orthorhombic TaSi2CGe2 (Imm2, No. 44) | GGA-PBE | energy of formation: 0.29 eV/atom
Al3BP4 (P-43m) | GGA-PBE | volume: 18.3 Å³/atom
tetragonal Cu2MgTe2 (P-4m2, No. 115) | r²SCAN | volume: 23.9 Å³/atom
tetragonal NiPdSi2 (P4mm, No. 99), under 4.5 GPa pressure | PET-MAD-S 1.6 (machine-learned potential) | volume: 12.5 Å³/atom
Sn3SSe5, 2D slab | GGA-PBE | computed smallest direct gap: 0.817 eV
Li2FeO2 (P-3m1) | GGA-PBEsol | net moment: 0.80 μB/atom
monoclinic ordered Zr0.5Ti0.5Si (P21/m, No. 11), -3% (100) biaxial strain | GGA-PBE | density of states within about 0.2 eV of the Fermi level: 0.305 states/eV per atom
orthorhombic SnPdPtSi (Pmc21, No. 26) | PET-OMat-S (machine-learned potential) | energy of formation: -0.49 eV/atom
monoclinic B8N7P (Cm, No. 8), uniaxially strained by +1.6% along [100], zero transverse strain | RPBE | computed band gap: 0.85 eV
rhombohedral NaLiSbNbS6 (R3, No. 146) | GGA-PBEsol (remark: doubtful) | hole mass (harmonic mean over directions): 0.504 m_e
tetragonal Ni2PrB2C (I4/mmm, No. 139), +1.2% (110) biaxial strain | GGA-PBEsol (remark: doubtful: the cells may be in different spin or electronic states, so their differences needn't come from the stated change) | net moment: 0.35 μB/atom
Mg2Zn2Se3Te (Cm) | revPBE | energy of formation: -0.86 eV/atom
Co3InN (Pm-3m), -2% uniaxial strain along [111] | RPBE | density of states within about 0.2 eV of the Fermi level: 0.562 states/eV per atom | spin polarisation near the Fermi level: -45.11 % | largest spin moment on one atom: 0.999 μB | energy relative to the unstrained cell: 3.455 meV/atom | uniaxial stress, positive in tension: -4.671 GPa
orthorhombic Ta3HfSi4 (Pmma, No. 51) | SCAN | density of states within about 0.4 eV of the Fermi level: 0.368 states/eV per atom
Mo4S4Se3Te (P3m1), +1.5% biaxial strain in the (0001) plane | TASK | computed band gap: 0.00 eV
monoclinic GaInB2N4 (Pm, No. 6) | LDA | volume: 10.3 Å³/atom
Ti5Si3C (P63/mcm), +0.5% biaxial strain in the (0001) plane | GGA-PBEsol | strain normal to the (0001) plane: -0.265 %
tetragonal TaSiAs (P4/nmm, No. 129), +1% (001) biaxial strain, out-of-plane dimension fixed | PET-OMAD-S (machine-learned potential) | energy relative to the unstrained cell: 3.511 meV/atom | mean in-plane stress, positive in tension: 3.450 GPa
YNi2B2C (I4/mmm), +3% biaxial strain in the (110) plane | GGA-PBEsol | volume: 11.0 Å³/atom
monoclinic Zn6S5Te (Cm, No. 8), +1% axial strain in the [100] direction | GGA-PBE | longest distance from Zn to its first shell of neighbours: 2.614 Å | mean transverse strain: -0.280 %
monoclinic MoTiZr2Se8 (P2/m, No. 10), -3% axial strain in the [010] direction | vdW-DF-cx (remark: doubtful: the average over energy may be far from the value at the Fermi level itself, and can even change the other way) | density of states within about 0.4 eV of the Fermi level: 0.457 states/eV per atom
rhombohedral CaNTe3 (R-3, No. 148) | PBE+D3(BJ) | volume: 27.7 Å³/atom
cubic SnAuZnLi (F-43m, No. 216), under 4.5 GPa pressure | r²SCAN | density of states within about 0.2 eV of the Fermi level: 0.200 states/eV per atom | mean Fermi velocity: 11.36 10⁵ m/s
rhombohedral CuNi5Se6 (R-3, No. 148) | LDA | volume: 14.6 Å³/atom